Within DFT-r2SCAN, BaAg8 [Cmmm] is found to have a net magnetic moment μ of 0.0 μB/atom.
Ta2WB2 [P4/mbm] was studied in DFT-r2SCAN, where its net magnetic moment μ equals 0.0 μB/atom.
monoclinic Cu3In2AlO6 [C2/m] was studied in DFT-r2SCAN, where its net magnetic moment μ equals 0.0 μB/atom.
Within r2SCAN+rVV10, rhombohedral TlCu3In6SiTe13 [R3] is found to have a net magnetic moment μ of 0.0 μB/atom.
Within r2SCAN+U, tetragonal FeTaO4 [I4_1md] is found to have a net magnetic moment μ of 0.0 μB/atom.
Within r2SCAN+rVV10, rhombohedral MgSi2H2Br2 [R-3m] is found to have a net magnetic moment μ of 0.0 μB/atom.
Within r2SCAN+rVV10, RbNa(N3)2 [Pnma] is found to have a net magnetic moment μ of 0.0 μB/atom.
Within r2SCAN+rVV10, RbLiAlF5 [C2/c] is found to have a net magnetic moment μ of 0.0 μB/atom.
Within DFT-r2SCAN, tetragonal TaW3Si8 [P4/mmm] is found to have a net magnetic moment μ of 0.0 μB/atom.
Within r2SCANh, Pb2TiO4 [P42/mbc] is found to have a net magnetic moment μ of 0.0 μB/atom.
Within DFT-r2SCAN, monoclinic LiBO2 [P2_1] is found to have a net magnetic moment μ of 0.0 μB/atom.
orthorhombic LiPd2Cu2 [Amm2] was studied in DFT-r2SCAN, where its net magnetic moment μ equals 0.0 μB/atom.
Within DFT-r2SCAN, ZnGeAsP [Cc] is found to have a net magnetic moment μ of 0.0 μB/atom.
SnGe4Si5 [I-4] was studied in DFT-HSE06, where its net magnetic moment μ equals 0.0 μB/atom.
cubic Y3CCl3 [I4_132] was studied in DFT-r2SCAN, where its net magnetic moment μ equals 0.0 μB/atom.
monoclinic SrPtH4 [C2/c] was studied in r2SCAN+rVV10, where its net magnetic moment μ equals 0.0 μB/atom.
tetragonal Fe3Co [P4/mmm] was studied in DFT-r2SCAN, where its net magnetic moment μ equals 2.4 μB/atom. When Fe3Co (phase not stated) is measured, the saturation moment per atom is 2.5 μB (approximate peak value of Fe-Co alloys near this composition).
Within DFT-r2SCAN, monoclinic AgMg2ScS4 [P2/m] is found to have a net magnetic moment μ of 0.0 μB/atom.
rhombohedral NF3 [R3m] was studied in r2SCAN+rVV10, where its net magnetic moment μ equals 0.0 μB/atom.
hexagonal ThOI2 [P6_3/mmc] was studied in HSE06+D3, where its net magnetic moment μ equals 0.0 μB/atom.
Ac4IrCSeI [Pm] was studied in DFT-r2SCAN, where its net magnetic moment μ equals 0.0 μB/atom.
trigonal TeO2 [P-3m1] was studied in DFT-r2SCAN, where its net magnetic moment μ equals 0.0 μB/atom.
Within r2SCAN+rVV10, monoclinic BaLaInSe4 [P2_1] is found to have a net magnetic moment μ of 0.0 μB/atom.
Within HSE06+D3, orthorhombic SO2Cl2 [Fdd2] is found to have a net magnetic moment μ of 0.0 μB/atom.
orthorhombic Fe2Pd [Cmcm] was studied in DFT-r2SCAN, where its net magnetic moment μ equals 2.1 μB/atom.
Within r2SCAN+U, NaCuO [I4/mmm] is found to have a net magnetic moment μ of 0.0 μB/atom.
Ni(ClO3)2 [P21] was studied in r2SCAN+U (remark: the magnetic order is undecided), where its net magnetic moment μ equals 0.2 μB/atom.
ZrSnO4 [I41md] was studied in DFT-r2SCAN, where its net magnetic moment μ equals 0.0 μB/atom.
hexagonal TiW3N6 [P6_3/mcm] was studied in DFT-r2SCAN, where its net magnetic moment μ equals 0.0 μB/atom.
monoclinic KTe2O6 [C2/m] was studied in DFT-r2SCAN, where its net magnetic moment μ equals 0.0 μB/atom.
tetragonal Mg4SbBr5 [I4_1/amd] was studied in r2SCAN+rVV10, where its net magnetic moment μ equals 0.0 μB/atom.
Within DFT-r2SCAN, orthorhombic Y3GeSe2 [Immm] is found to have a net magnetic moment μ of 0.0 μB/atom.